formula  system  functional  remark  transition-state energy (relative to the free gas and the empty glass) [eV]  activation barrier (from the molecule's lowest state beside the bond) [eV]
non-crystalline SiO2 of normal mass density from a bond-switching simulation  reaction Si-O + H2O → Si-OH + H-O of one molecule with one Si-O bond, one bond chosen for product stability, 1.64 Å long, coordination 4 O at the attacked Si and 2 Si at the leaving O, angle at that O 143°  PBE0-D3(BJ) on r2SCAN+rVV10 geometries  barely checked against measurements; the glass is a bond-switching model; probably about 0.2 eV too low, to judge by coupled cluster on molecules  0.78  1.03